First-principles data

In-Ga-Zn oxide (amorphous, 1:3:6 metal atomic ratio), Ga atom (bonded to 4 O; 3.30 Å from the defect) at an O vacancy holding one H (charge -1; as H on metal; the missing O was bonded to 2 Ga and 1 Zn; nearest metals Ga at 1.7 Å, Zn at 1.9 Å, Ga at 2.5 Å, Zn at 3.2 Å and Ga at 3.3 Å) by LAK on r²SCAN geometries (remark: such values missed their lab check; a learned potential made the glass; it may ionize in a larger cell; metals trap two of the electrons, and in HSE06 such forms are almost never as stable as charge +1) -> C_Q(⁷¹Ga) 10.3 MHz
OH-terminated α-cristobalite SiO₂(101) with 4.9 OH nm⁻² as single silanols, reaction Y-O-H* + Ti(OMe)4 → Y-O-Ti(OMe)3* + MeOH (next cycle's ligand exchange; following O-H* + YCp3 → O-Y(C5H5)2* + CpH and then O-Y(C5H5)2* + H2O → O-Y(C5H5)(OH)* + CpH and then O-Y(C5H5)(OH)* + H2O → O-Y(OH)2* + CpH; the grafted Y is bonded to three O and one OH of the surface), 1.63 nm² surface cell by transition-state theory on RPBE//r²SCAN+rVV10 (remark: r2SCAN+rVV10 missed its lab check on barriers; a surface group had already gained or lost an atom, unlike in the equation; the reference surface relaxed to a lower form; the starting fragment isn't quite the equation's) -> lg(k/s⁻¹) for passage over the barrier from the adsorbed state at 100 °C 4.6, lg(k/s⁻¹) for passage over the barrier from the adsorbed state at 200 °C 6.3, lg(k/s⁻¹) for passage over the barrier from the adsorbed state at 300 °C 7.4, lg(k/s⁻¹) for passage over the barrier from the adsorbed state at 400 °C 8.2
gaseous As(OEt)2, name: diethoxoarsenic by binary-encounter-Bethe (BEB) theory on G0W0 levels//ωB97X-D3(BJ) (remark: not checked against measurements) -> total ionization cross section at an incident electron energy of 50 eV 17.9 Å², total ionization cross section at an incident electron energy of 70 eV 19.0 Å², total ionization cross section at an incident electron energy of 100 eV 18.6 Å², total ionization cross section at an incident electron energy of 200 eV 14.9 Å², total ionization cross section at an incident electron energy of 500 eV 8.78 Å², total ionization cross section at an incident electron energy of 1000 eV 5.33 Å²
trimolybdenum silicide (Mo₃Si) in Pm3̄n, isolated 0.74 nm thick (111) slab, thickness 11 atomic layers, two Si-terminated surfaces, T = 300 K, I ∥ [101̄] by PBEsol on rescaled r²SCAN geometries (remark: not checked against measurements) -> width-normalized ballistic conductance 3.24 G₀/nm, area-normalized ballistic conductance 0.341 ×10¹⁵ S/m², conductance per unit cross section relative to bulk in the ballistic limit 0.443, conductivity normalised by its bulk value at the same constant τ 0.112
O-modified TiN(100) (22.4 O nm⁻² added to the bare surface), recoil ejection of Ti from the surface, Ti bonded to 5 O atoms of the slab and 2.15 Å lower than the highest atom, initial velocity along the outward normal, 0.71 nm² supercell, T = 0 K by r²SCAN molecular dynamics (remark: not checked against measurements; the free atom's calculated spin isn't the real one's; from the kinematics of one elastic head-on hit from behind, so not a sputtering threshold) -> binary-collision lower limit on the He ion energy needed for the threshold recoil 50.4 eV, binary-collision lower limit on the Ne ion energy needed for the threshold recoil 17.2 eV, binary-collision lower limit on the Ar ion energy needed for the threshold recoil 14.5 eV, binary-collision lower limit on the Kr ion energy needed for the threshold recoil 15.5 eV, binary-collision lower limit on the Xe ion energy needed for the threshold recoil 18.3 eV, electron beam energy at the knock-on threshold 251 keV
bare Al(111), ordered monolayer of the carboxylic acid C9H18O2 (R-COOH → RCOO* + ½ H2, R = octyl), 3.63 molecules per nm², 1 per cell by r²SCAN+rVV10 on rev-vdW-DF2 geometries (remark: not checked against measurements; a thicker slab binds a little more weakly) -> per-molecule reaction energy ΔE_r (from the uncoated surface and gaseous reactant, ΔE_r < 0 favorable) -2.35 eV
monoclinic HfO2 in P21/c, C on O's site next to Zr on Hf's site, charge +3, spin 1/2, on the O site with 3 Hf at a mean 2.08 Å, about C1 symmetry, nucleus: C with 2 O at 1.38 to 1.40 Å, 2 Hf at 2.31 to 2.45 Å and 1 Zr at 2.63 Å, part of the defect and with the most spin by HSE -> A_iso(¹³C) 95.4 MHz, b(¹³C) (where A∥ = a + 2b) 59.7 MHz, integrated spin magnetization in the atom's Voronoi volume 0.546 electrons, site-projected net spin of s character (PAW sphere) 0.023 electrons, l = 1 component of the spin population in the atom's PAW sphere 0.298 electrons
CH₂CH(ads) → C₂H₂(ads) + H(ads) on the Rh(100) surface by r²SCAN+rVV10//rev-vdW-DF2 (remark: not checked against measurements) -> ΔE of reaction with adsorbates at infinite separation -0.66 eV
amorphous oxide of Ga and Zn in the atomic ratio 1:1, O atom (bonded to 1 Ga and 2 Zn at 1.81 to 1.99 Å), quenched sample no. 6, free of defects by HSE06 on r²SCAN geometries (remark: such values missed their lab check; a learned potential made the glass) -> C_Q (e²qQ/h) of ¹⁷O 5.29 MHz
amorphous In-Ga-Zn oxide (In:Ga:Zn = 3:1:1), O atom (bonded to 1 In and 2 Ga; 2.83 Å from the defect) at an O vacancy (charge +2; the missing O was bonded to 2 In and 1 Ga; nearest metals Ga at 1.8 Å, In at 2.0 Å, In at 2.5 Å, In at 3.4 Å and Zn at 3.5 Å) by HSE06 on r²SCAN geometries (remark: such values missed their lab check; a learned potential made the glass; includes a lasting rearrangement of the glass; the sign means little, as η is near 1) -> C_Q (e²qQ/h) of ¹⁷O -2.85 MHz
In on Si's site in free-standing monolayer WSi2N4 by HSE (remark: a carrier spreads over the cell; such sites, shapes and spins missed their lab check) -> net spin magnetic moment (q = 0) 1 μB, d(In–N) to the nearest neighbour at q = 0 2.02 angstrom, net atomic charge of In from Bader analysis, charge state 0 1.68 e
ZrN(100) surface carrying 14.3 adsorbed chlorine atoms per nm², with no adsorbates beforehand, surface unit cell of 0.84 nm² by r²SCAN+rVV10 (remark: a rebuilt layer, which a real surface needn't reach; from a provisional projection; its electronic state is in doubt; the slab may be too thin; this coverage is unstable against its neighbours, or a lower structure was missed) -> initial mean ICOHP of intact Zr–N backbonds, surface Zr later bonded to 2 added Cl -3.69 eV, avg. ICOHP (Zr–N back bonds, intact), after modification, surface Zr bound to 2 added Cl -3.51 eV
bond-breaking step that turns adsorbed AlH(CH₃)₂ into adsorbed Al(CH₃)₂ plus hydrogen adatom on Al/Ru-terminated RuAl(110) by r²SCAN+rVV10//rev-vdW-DF2 (remark: this method puts whole depositions too far uphill; the slab's lower magnetic state isn't used) -> ΔE of reaction with adsorbates at infinite separation -0.13 eV
AlTi₂N in P6₃/mmc, substitutional Cr on the Al site by RPBE on r²SCAN geometries (remark: not checked against measurements) -> heat of solution of chromium (references: bulk Cr and bulk Al) 1.55 eV
amorphous Ga₂O₃ (a-Ga₂O₃), Ga atom (neighbours O at 1.84, 1.86 and 1.87 Å; H at 1.52 Å; nearest metal Ga at 3.18 Å; 1.52 Å from the defect) at an O vacancy holding two H (charge 0; as two H on metals; the missing O was bonded to 3 Ga; nearest metals Ga at 1.9 Å, Ga at 2.2 Å, Ga at 2.6 Å, Ga at 2.7 Å and Ga at 2.9 Å) by LAK ΔSCF on r²SCAN geometries (remark: not checked against measurements; a learned potential made the glass) -> E_B(Ga 2p) − ⟨E_B(Ga 2p, defect-free film)⟩ -0.64 eV
•N≡Si2Ga dangling bond with an added F, near the interface of Si₃N₄ on polar-face GaN, 1.4 Å deep in a-Si₃N₄ on Ga-face GaN (0001), interface 1 by r²SCAN (remark: one site in one model; shallow levels aren't counted; a lower structure may be missing) -> charge state stable throughout the band gap of GaN 0.00 e